First-principles data

Task: estimate the B2GP-PLYP-D3(BJ)//ωB97X-D3(BJ) result for the gas-phase dissociative electron attachment e⁻ + B(iPr)Cl2 → B(iPr)Cl + Cl⁻ (remark: not checked against measurements).
Answer: thermochemical threshold energy at 0 K 1.64 eV

Task: estimate the r2SCAN result for a Zn atom (neighbours O at 1.93, 2.00 and 2.03 Å; H at 1.60 Å; nearest metal Ga at 2.90 Å; 1.6 Å from the defect) at interstitial H (charge -1; as H on metal; nearest metals Zn at 1.6 Å, Zn at 1.9 Å, Ga at 2.2 Å, Ga at 3.0 Å and Ga at 3.1 Å) in amorphous GaZnO_x (Ga/Zn = 1/1) (remark: such values missed their lab check; a learned potential made the glass; usually not the lowest form at this charge).
Answer: quadrupole coupling C_Q of ⁶⁷Zn -18.9 MHz and field-gradient asymmetry η 0.86

Task: estimate the B2GP-PLYP-D3(BJ)//ωB97X-D3(BJ) result for the gas-phase dissociative ionization e⁻ + SnCl3(NEtMe) → SnCl2(NEtMe) + Cl⁺ + 2 e⁻ (remark: not checked against measurements).
Answer: thermochemical threshold energy at 0 K 16.11 eV

Task: estimate the r2SCAN result for H at a vacancy trap on the Ru sublattice of RuTi (space group Pm-3m, #221) (H next to 1 Ru and 4 Ti, including the vacancy's formation, H taken from H2 gas, removed Ru referred to the pure element) (remark: not checked against measurements).
Answer: solution energy (without zero-point energy) 2.40 eV and solution energy (with zero-point energy) 2.46 eV